Simulation summary

Formula & Space group & System & Method & Result \\
\hline
Al2BiS4 (100) surface & P4/nnc, No. 126 & 2 S termination above BiAl2 & DFT (r2SCAN) & filled surface states above valence top 0.35 eV; empty surface states below conduction bottom 0.56 eV; tensile surface stress averaged over directions 0.3 N/m \\
cubic barium yttrium tantalate(111) & - & a half layer of Y termination above BaO$_3$, from the bulk band edges & hybrid DFT (HSE06) & ionization energy 3.73 eV \\
B1 barium oxide & - & H$_\text{i}$ defect, at the defect's most favorable μ limit & r2SCAN with HSE06 band edges & formation energy with Fermi level at valence band top (charge +1) -1.21 eV; formation energy with Fermi level at valence band top (charge -1) 4.30 eV \\
LiBeN & P21/c & N vacancy & hybrid DFT (HSE06) & transition level above valence band (+3/+2) 0.14 eV; transition level below conduction band (+3/+2) 3.75 eV; transition level above valence band (+2/+1) 0.76 eV; transition level below conduction band (+2/+1) 3.14 eV; transition level above valence band (+1/0) 3.15 eV; transition level below conduction band (+1/0) 0.75 eV \\